Simulation summary

[r²SCAN with HSE06 band edges] magnesium germanium nitride (I-42d), magnesium vacancy, in equilibrium with the phases into which the crystal would decompose (remark: further charges may be stable): E_form at the VBM (q = +4) = 4.18 eV, E_form at the VBM (q = +3) = 4.49 eV, E_form at the VBM (q = +2) = 4.85 eV, E_form at the VBM (q = +1) = 6.16 eV, E_form at the VBM (q = 0) = 5.96 eV, E_form at the VBM (q = -1) = 7.35 eV
[r²SCAN+rVV10 with HSE06 band edges] Ba3InSe4Br (I4/mcm), indium antisite on the barium site, site 8h at 0.15 0.65 0, in the growth that favours it most (remark: further charges may be stable): E_form at the VBM (q = +1) = 0.10 eV, E_form at the VBM (q = -1) = 2.05 eV
[r²SCAN with HSE06 band edges] 4H-carborundum, interstitial chlorine atom, in the growth that favours it most: E_form at the VBM (q = +1) = 8.34 eV, E_form at the VBM (q = 0) = 11.09 eV
[r²SCAN+rVV10 with HSE06 band edges] CdIn4As4Se (R3m), nitrogen substitutional on selenium, in the growth that favours it most: E_form at the VBM (q = 0) = 2.49 eV, E_form at the VBM (q = -1) = 2.53 eV
[r²SCAN with HSE06 band edges] Bi2O2(SeO4) (Ccce), zirconium substitutional on bismuth, in equilibrium with the phases into which the crystal would decompose: E_form at the VBM (q = +1) = -0.48 eV
[r²SCAN+rVV10 with HSE06 band edges] copper(I) dicyanamide (Cmcm), silver substitutional on copper, in equilibrium with the phases into which the crystal would decompose: E_form at the VBM (q = 0) = 0.50 eV, E_form at the VBM (q = -1) = 4.45 eV
[r²SCAN+rVV10 with HSE06 band edges] SrPTe3 (P2_1/c), interstitial hydrogen atom, in the growth that favours it most: E_form at the VBM (q = +1) = 0.72 eV, E_form at the VBM (q = 0) = 2.07 eV, E_form at the VBM (q = -1) = 2.66 eV, E_form at the VBM (q = -2) = 4.67 eV, E_form at the VBM (q = -3) = 6.48 eV
[r²SCAN with HSE06 band edges] RhSnS (P21/c), interstitial H, in the growth that favours it most: E_form at the VBM (q = +1) = 0.97 eV, E_form at the VBM (q = 0) = 1.49 eV
[r²SCAN with HSE06 band edges] ScInO3 (R-3), native indium interstitial, in the growth that favours it most (remark: further charges may be stable): E_form at the VBM (q = +3) = -5.74 eV, E_form at the VBM (q = +1) = 2.38 eV
[r²SCAN with HSE06 band edges] Sr2CuO2Br (R-3m), fluorine substitutional on oxygen, in the growth that favours it most: E_form at the VBM (q = +1) = -0.12 eV, E_form at the VBM (q = 0) = 2.83 eV, E_form at the VBM (q = -1) = 6.09 eV, E_form at the VBM (q = -2) = 10.69 eV
[r²SCAN+rVV10 with HSE06 band edges] Ra2SrSe3 (P-3m1), radium vacancy, in the growth that favours it most: E_form at the VBM (q = -2) = 4.28 eV
[r²SCAN with HSE06 band edges] Ca2LaNbO6 (R3), Eu on Ca's site, site 3a at 0 0 0, in the growth that favours it most: E_form at the VBM (q = +2) = -3.71 eV, E_form at the VBM (q = +1) = -3.04 eV, E_form at the VBM (q = 0) = 0.11 eV
[r²SCAN with HSE06 band edges] Sr7Zr(BO3)6 (R-3), boron vacancy, in the growth that favours it most: E_form at the VBM (q = +2) = 1.16 eV, E_form at the VBM (q = +1) = 1.82 eV, E_form at the VBM (q = 0) = 3.22 eV, E_form at the VBM (q = -1) = 5.59 eV, E_form at the VBM (q = -2) = 8.93 eV, E_form at the VBM (q = -3) = 11.97 eV
[r²SCAN+rVV10 with HSE06 band edges] RbPaS3 (Pm-3m), interstitial Rb, in the growth that favours it most (remark: further charges may be stable): E_form at the VBM (q = +1) = 0.36 eV, E_form at the VBM (q = 0) = 2.09 eV
[r²SCAN with HSE06 band edges] Ba3Ti2O7 (Fmm2), barium vacancy, site 8c at 0 0.18 0.0, in the growth that favours it most (remark: further charges may be stable): E_form at the VBM (q = 0) = 3.82 eV, E_form at the VBM (q = -1) = 4.46 eV, E_form at the VBM (q = -2) = 5.20 eV
[r²SCAN with HSE06 band edges] lithium scandium oxide (I4_1/amd), fluorine substitutional on oxygen, in the growth that favours it most (remark: further charges may be stable): E_form at the VBM (q = +1) = -4.13 eV, E_form at the VBM (q = 0) = 1.22 eV